First-principles data

Crystal; Space group; Case; Theory; Remark; Result
beta-silicon carbide; -; As substitutional on Si (As_Si), μ_i = μ_i(pure element) for every species; DFT-HSE06; not checked against measurements; "formation energy with Fermi level in mid gap 1.74 eV; most stable charge with Fermi level in mid gap 1 e; formation energy with Fermi level at valence band top (charge +1) 0.62 eV"
HZO; P2_1, #4; F substitutional on O (F_O), ordered alloy structure, 2a position with a local environment of 2 Zr, 1 Hf and 1 O at distances averaging 2.21 Å, each μ fixed at its elemental reference value; r2SCAN with HSE06 band edges; not checked against measurements; "formation energy with Fermi level in mid gap -0.90 eV; most stable charge with Fermi level in mid gap 1 e"
monoclinic zirconia; -; Zn in an interstitial position (Zn_i), μ_i = μ_i(pure element) for every species; r2SCAN with HSE06 band edges; "a lower state may be missing; not checked against measurements"; "formation energy with Fermi level in mid gap 1.37 eV; most stable charge with Fermi level in mid gap 2 e"